Calculated properties

harmonic transition-state theory on optB88-vdW//rev-vdW-DF2 gives breakdown of CH2CH already adsorbed on Si/Ti-terminated Ti5Si3(0001) into CH2* and CH* (remark: the same calculation in rev-vdW-DF2 missed its lab check on barriers; the program warned about an electronic state) a log10(k_f/s⁻¹) at 200 °C of 2.8, a log10(k_f/s⁻¹) at 300 °C of 4.7, a log10(k_f/s⁻¹) at 400 °C of 6.0 and a common logarithm of the rate constant of the back reaction in s⁻¹ per site, at 300 °C and unit coverages of -1.0.